Calculations on orthorhombic Hf3C2N (Immm) with SCAN (remark: doubtful: it includes the strain energy of another functional's geometry) yield an energy of mixing ΔE_mix (reference states: HfN and HfC, both in space group Fm-3m) of -75.14 meV/atom.